First-principles data

We ran r2SCAN+rVV10 on the (101) Zr4CoPd surface (space group No. 124) (4.1 Å thick) and found that its surface energy per unit area is 1.98 J m⁻².
We ran r²SCAN on the (100) surface of Au2Cu8Ge (space group C2/m) (12.6 Å film) and found that its surface energy per unit area is 1.22 J m⁻².
When the (11-20) corundum-type Ga2O3 surface (7.5 Å thick) is calculated with r2SCAN+rVV10, the surface energy per unit area is 1.91 J m⁻².
When the (001) Rh2Ni surface (space group No. 59) (15.5 Å thick) is calculated with GGA-PBEsol, the surface energy per unit area is 2.75 J m⁻².
When the (100) NiZrP2 surface (space group No. 129) (3.6 Å thick) is calculated with GGA-PBEsol, the surface energy per unit area is 1.69 J m⁻².
When the (11-20) SrMgPd2 surface (space group No. 166) (4.5 Å thick) is calculated with GGA-PBEsol, the surface energy per unit area is 0.98 J m⁻².
We ran r2SCAN+SOC on the (001) ZrIr surface (space group No. 63) (8.6 Å thick) (remark: doubtful: it includes the strain energy of another functional's geometry) and found that its surface energy per unit area is 2.18 J m⁻².
We ran DFT-LDA on the (001) surface of ScSbO4 (space group P21/c) (7.9 Å film) (remark: doubtful: it includes the strain energy of another functional's geometry) and found that its surface energy per unit area is 1.66 J m⁻².
We ran GGA-PBEsol on the (11-20) surface of Al2AsSb (space group P3m1) (8.3 Å film) and found that its surface energy per unit area is 0.56 J m⁻².
We ran r²SCAN on the (110) Rh4Co surface (space group No. 87) (8.3 Å thick) and found that its surface energy per unit area is 2.67 J m⁻².
When the (110) ScTaRuFe surface (space group No. 216) (4.4 Å thick) is calculated with DFT-LDA (remark: doubtful: it includes the strain energy of another functional's geometry), the surface energy per unit area is 2.33 J m⁻².
We ran r²SCAN on the (100) surface of Ruddlesden-Popper Ba2SnO4 (space group I4/mmm) (6.2 Å film) and found that its surface energy per unit area is 1.03 J m⁻².
We ran SG4 on the (010) RbGeF2Cl surface (space group No. 11) (9.0 Å thick) (remark: doubtful: it includes the strain energy of another functional's geometry) and found that its surface energy per unit area is 0.10 J m⁻².
We ran PET-OMAD-S (machine-learned potential) on the (101) surface of Sc5PdGa4 (space group P4/mmm) (13.0 Å film) and found that its surface energy per unit area is 1.50 J m⁻².
We ran r²SCAN on the (100) PbSn4S5 surface (space group No. 79) (4.6 Å thick) and found that its surface energy per unit area is 0.23 J m⁻².
When the (100) BaMg2AgZn surface (space group No. 107) (6.8 Å thick) is calculated with PET-MAD-S 1.6 (machine-learned potential), the surface energy per unit area is 0.71 J m⁻².
We ran HSE on the (100) surface of MgAgCu2 (space group I-4m2) (7.7 Å film) (remark: doubtful: it includes the strain energy of another functional's geometry) and found that its surface energy per unit area is 1.07 J m⁻².
We ran rev-vdW-DF2 on the (010) surface of VCr5 (space group Cmmm) (12.0 Å film) (remark: doubtful: it includes the strain energy of another functional's geometry) and found that its surface energy per unit area is 3.54 J m⁻².
When the (010) surface of CuCd2GaS4 (space group Cm) (9.7 Å film) is calculated with SevenNet-0 (machine-learned potential), the surface energy per unit area is 0.25 J m⁻².
We ran HISS on the (100) Zn2TaN3 surface (space group No. 36) (9.7 Å thick) (remark: doubtful: it includes the strain energy of another functional's geometry) and found that its surface energy per unit area is 1.07 J m⁻².
When the (001) Au5Ag2In3 surface (space group No. 15) (5.2 Å thick) is calculated with GGA-PBEsol, the surface energy per unit area is 0.82 J m⁻².
When the (100) orthorhombic perovskite NaFeF3 surface (8.5 Å thick) is calculated with r²SCAN, the surface energy per unit area is 0.56 J m⁻².
When the (001) IrPtGe2 surface (space group No. 11) (6.2 Å thick) is calculated with PET-OMat-S (machine-learned potential), the surface energy per unit area is 1.05 J m⁻².
When the (110) Ti3RuPd4 surface (space group No. 123) (11.2 Å thick) is calculated with PET-OMAD-S (machine-learned potential), the surface energy per unit area is 1.76 J m⁻².
We ran rev-vdW-DF2 on the (110) surface of Ti2TaMn (space group P4/mmm) (4.2 Å film) (remark: doubtful: it includes the strain energy of another functional's geometry) and found that its surface energy per unit area is 2.30 J m⁻².
When the (110) surface of In2SnS (space group I-42d) (6.6 Å film) is calculated with GGA-PBEsol, the surface energy per unit area is 0.42 J m⁻².
We ran rigid-ion Morse (force field) on the (10-11) ilmenite-type MgGeO3 surface (16.4 Å thick) and found that its surface energy per unit area is 1.93 J m⁻².
When the (110) surface of Hf2FePtSb2 (space group I-42d) (4.4 Å film) is calculated with PET-OMat-S (machine-learned potential), the surface energy per unit area is 1.39 J m⁻².
When the (10-11) Co2PtNi2 surface (space group No. 166) (4.4 Å thick) is calculated with EAM (force field), the surface energy per unit area is 2.26 J m⁻².
When the (010) Pd8GaTe2 surface (space group No. 2) (12.0 Å thick) is calculated with PET-OMAD-S (machine-learned potential), the surface energy per unit area is 0.96 J m⁻².
We ran PET-OMat-S (machine-learned potential) on the (11-20) surface of SrAuBi (space group P-6m2) (9.5 Å film) and found that its surface energy per unit area is 0.49 J m⁻².
When the (110) surface of Fe4Pt (space group I4/m) (4.6 Å film) is calculated with MACE-MPA-0 (machine-learned potential), the surface energy per unit area is 2.53 J m⁻².